Computed values

formula	symmetry	case	functional	remark	result
Ta-Co-Al compound TaCo4Al3	I4/mmm, #139	(100) surface, 6.1 Å film	HSE12	-	DOS within ~0.2 eV of EF 0.259 states/eV per atom; spin polarization ratio near the Fermi energy 26.81 %; largest atomic spin magnetic moment 1.682 Bohr magnetons
Sr2Bi2O5 (strontium bismuth oxide)	Pnma, #62	Ti on the Bi site (site 2 of 2), 1 in 8	PBEsol	-	substitution energy -3.6 eV
Sr-Mg-Ga-Sn compound Sr2MgGa3Sn4	P-4m2, #115	neutral Sr-on-Sn antisite defect (site 2 of 3), 30-atom cell, from the pure elements	MACE-MPA-0 (machine-learned potential)	doubtful: it relaxed to a cell whose proportions differ from the given one's by over 8%	energy of formation -0.3 eV
ordered AlP0.375As0.25Sb0.375	Cm, #8	Ge on the As site (site 1 of 2), 1 in 4	HSE06	-	calculated width of the largest electronic gap close to EF 1.122 eV; calculated HOMO-LUMO gap 0.000 eV
Fe-Co compound FeCo3	I4/mmm, #139	-	r2SCAN	-	volume per atom 11 Å³/atom
α-Mg2C3	-	Mo on the Mg site, 1 in 16	LDA	doubtful	calculated width of the largest electronic gap close to EF 0.266 eV
Ca2BiF (calcium bismuth fluoride)	P21/c, #14	(001) surface, 13.8 Å film	vdW-DF3-opt1	-	ionization potential 3.6 eV
Ni5SnAs2	Immm	(001) surface, 11.1 Å film	r2SCAN	-	surface energy 1.2 J/m2
HfZr2NbN4 (hafnium zirconium niobium nitride)	R3m, #160	(11-20) surface, 6.4 Å film	r2SCAN	-	average nearest-neighbor distance 2.118 angstrom; slab thickness between the outermost nuclei 4.951 angstrom; min. internuclear distance 2.055 angstrom
bcc Fe	Im-3m	Ag substituting for Fe, 1 in 32	r2SCAN	-	a-axis length 2.878 angstrom; average distance from the impurity site to the 8 nearest atoms 2.577 angstrom; ΔV/V (per-atom volumes) 1.412 %
CaPt2	P63/mmc	neutral B interstitial, 36-atom cell	r2SCAN	-	DOS within ~0.4 eV of EF 0.484 states/eV per atom
Ti3TaAl2N2 (titanium tantalum aluminum nitride)	P3m1, #156	-	HSE06	-	DOS within ~0.4 eV of EF 0.326 states/eV per atom
Zr-Ta-Nb compound ZrTa8Nb2	C2/m, #12	-	r2SCAN	-	calculated electronic band gap 0.0 eV
Mg-Ti-Zn compound MgTiZn6	P4/mmm, #123	Ca on the Mg site, 1 in 4	HSE06	-	DOS within ~0.4 eV of EF 0.491 states/eV per atom
AgIn4	I4/m	-	HISS	-	DOS within ~0.2 eV of EF 0.376 states/eV per atom
Tl3NbS4 (thallium niobium sulfide)	I-43m, #217	Hg on the Tl site, 8.33% Hg	PBEsol+SOC	-	net spin magnetic moment per cell 0.996 Bohr magnetons; largest atomic spin magnetic moment 0.271 Bohr magnetons; largest magnitude of the atomic orbital moment μL 0.001 Bohr magnetons
La2AgCu3As4	P-4m2	neutral Cu vacancy (4-fold site), 30-atom cell, from the pure elements	r2SCAN+D3(BJ)-ATM	doubtful	energy of formation -0.3 eV
Nb2VC2 (niobium vanadium carbide)	C2/m, #12	(001) surface, 22.1 Å film	r2SCAN+D3(BJ)-ATM+SOC	-	DOS within ~0.2 eV of EF 0.495 states/eV per atom
Fe9S8 (iron sulfide)	Fm-3m, #225	-	SevenNet-l3i5 (machine-learned potential)	-	GH 10.35 GPa; VRH Young's modulus 30.38 GPa; elastic constant C11 190.2 GPa; elastic constant C12 138.2 GPa; elastic constant C44 4.95 GPa; maximum zone-centre phonon frequency ω_max of the modelled cell 411.4 cm-1
F1 Ga1 S1	Pnnm, #58	-	rVV10	-	volume per atom 18 Å³/atom
W2Mo	-	(101) film, about 12 Å thick ({310} on the underlying cubic axes), with V for the outermost W	optB86b-vdW	-	work function φ 4.0 eV
Ca1 N1 Rh1 Si1(100) surface	P4/nmm, #129	5.8 Å film	HSE06	-	calculated electronic band gap 0.0 eV
Ir2 Se5 Te1 V1	Cm, #8	-	PBEsol	-	volume per atom 20 Å³/atom
Pt-Al compound Pt5Al	P4/mmm, #123	(110) surface, 9.8 Å film	r2SCAN+SOC	-	work function φ 5.3 eV
ordered NbW0.5Mo0.5	-	(110) thin film, about 9 Å thick	r2SCAN	-	DOS within ~0.2 eV of EF 0.839 states/eV per atom
BaAg2Te2 (barium silver telluride)	Pnma, #62	(010) surface, 9.2 Å film	HSE06	doubtful: it includes the strain energy of another functional's geometry	surface energy 0.4 J/m2
Ti2InN	P63/mmc	H substituting for N, 1 in 8	r2SCAN	-	a-axis length 3.096 angstrom; cell parameter along the c axis 13.93 angstrom; average distance from the impurity site to the 6 nearest atoms 2.121 angstrom; ΔV/V (per-atom volumes) 0.717 %
Ni-In-Sn compound Ni2InSn2	Pmmn, #59	(100) surface, 8.8 Å film	HSE06	-	calculated electronic band gap 0.0 eV
V-Ir compound V11Ir	C2/m, #12	neutral vanadium vacancy (site 2 of 5), 24-atom cell	PBEsol	doubtful: it relaxed to a cell whose proportions differ from the given one's by over 8%	DOS within ~0.4 eV of EF 1.286 states/eV per atom
Mo2 S3 Se3 W1	P3m1, #156	vanadium on the Mo site (next to 3 S and 3 Se), 1 in 8	TM	-	calculated HOMO-LUMO gap 0.000 eV
CuI	-	sheet	r2SCAN	-	calculated width of the largest electronic gap close to EF 2.619 eV; calculated HOMO-LUMO gap 2.619 eV
Fe2Co2Ni	I4mm	(110) surface, 3.5 Å film	r2SCAN	-	calculated electronic band gap 0.0 eV